DFT results

When Sc₅TiW₂Zn₄ (I4mm) is calculated with HSE06 (remark: doubtful: the cell and its end members may not have kept one structure), the energy of mixing from Ti3WZn2 and Sc3WZn2 in the P4/mmm structure is -20.53 meV/atom.